DFT results

TiNi2Si2 (I4/mmm) was studied in r2SCAN, where its energy of formation equals -0.6 eV per atom.